DFT results

r2SCAN predicts that Si substituting for Al at the Σ5 (310)[001] symmetric tilt grain boundary in θ-CuAl2 (solute coverage 1.1 atoms/nm²) (remark: may include another fault beside the boundary) has a d_min(Si-Cu) of 2.45 Å, a d_min(Si-Al) of 2.54 Å, a Q_Bader of solute Si of -1.42 e and an additional expansion perpendicular to the boundary plane vs. the clean boundary of -0.02 Å. r²SCAN+rVV10 gives La on Mo's site in free-standing monolayer 2H-MoSe2 (remark: a lower bound, as the guest's own compounds aren't counted; not checked against measurements) a formation energy when neutral (Mo-rich, with La from double-hcp La) of 1.19 eV and a formation energy when neutral (Se-rich, with La from double-hcp La) of -0.86 eV. PBEsol gives Pca2₁ HfO2 with Y on 6.25% and V on 6.25% of the cation sites (zero stress, one Hf28Y2V2O64 special quasirandom structure (SQS)) (remark: not checked against measurements) a VRH bulk modulus of 185 GPa and a VRH shear modulus of 92 GPa. r²SCAN+rVV10 gives the ligand transfer F* + Ga(NMe2)3 → NMe2* + GaF(NMe2)2, which hands NMe2 to a top In atom (originally bonded to 3 O and 3 F) on surface-fluorinated bixbyite In2O3(111) (F coverage: 3.4 atoms/nm²) (lateral cell area of 1.78 nm²) (remark: not checked against measurements; the reagent may bind far more strongly at the surface's O) an adsorption energy of the unreacted molecule (negative = exothermic) of -3.06 eV. HSE06 gives Al on the Zr site next to Ti on the Hf site in HfZrO4 (hafnium zirconate) [Pc] (polar orthorhombic phase, Hf and Zr in alternate (001) planes, charge 0, spin 1/2, about C1 symmetry, nucleus: O with 1 Ti at 1.96 Å and 2 Zr at 2.03 to 2.28 Å, 2.7 Å from the atom with the most spin) (remark: a lower, rearranged state exists) an isotropic ¹⁷O hyperfine constant A_iso of -7.55 MHz, an A_dip(¹⁷O) (A∥ = A_iso + 2A_dip) of -7.40 MHz, a ¹⁷O C_Q of 2.03 MHz, an asymmetry parameter of the electric-field-gradient (EFG) tensor of 0.59, a N↑ − N↓ in the atom's Voronoi cell of 0.041 electrons and a s-orbital spin population in the atom's PAW sphere of 0.001 electrons. harmonic transition-state theory on optB88-vdW//rev-vdW-DF2 predicts that the decomposition of surface-bound Al(N(CH3)2)(C5H5) into adsorbed Al(N(CH3)2) and cyclopentadienyl fragments on the (110) face of CoAl terminated by aluminum and cobalt (remark: the same calculation in rev-vdW-DF2 missed its lab check on barriers; an adsorbate's ring lies on the surface, and has nearly left its metal) has a log10 of the rate constant of the forward reaction in s⁻¹ at 200 °C of 9.8, a log10 of the rate constant of the forward reaction in s⁻¹ at 300 °C of 10.5 and a log10 of the rate constant of the forward reaction in s⁻¹ at 400 °C of 11.0. r2SCAN gives substitutional W on the Ir site at the Σ3 (112)[1-10] symmetric tilt grain boundary of CsCl-type IrAl (Ir substitutional site, 1.4 Å off the boundary plane, 1 solute/0.88 nm²) (remark: not checked against measurements) a segregation energy relative to a substitutional site in bulk IrAl (negative = favorable segregation) of 0.35 eV. RPBE on rescaled r²SCAN geometries predicts that I trapped at a vacancy in Pt [Fm-3m] (I next to 12 Pt, including the vacancy's formation, I taken from HI with release of H2) (remark: not checked against measurements; run without spin, though r2SCAN would give the crystal moments) has an E_sol (no ZPE) of 2.56 eV and an E_sol incl. r2SCAN ZPE of 2.57 eV.